GaAl3N3As (P3m1)
functional: DFT-PBEsol
frequency of the lowest Γ-point optical mode (negative values denote imaginary frequencies): 58.57 cm^-1

Nb2Mo4IrAl (Pm)
functional: DFT-r2SCAN
remark: doubtful
e-ph coupling constant: 1.425
electron mean free path λ (300 K): 0.964 nm